{"compound": "LiZrPtGa", "space_group": "F-43m", "method": "PET-OMat-S (machine-learned potential)", "lowest ω_opt(Γ) (< 0 if imaginary) [cm-1]": 151.4, "average κ_L at 300 K [W/mK]": 7.514, "average κ_L at 300 K (isotopically pure) [W/mK]": 7.703}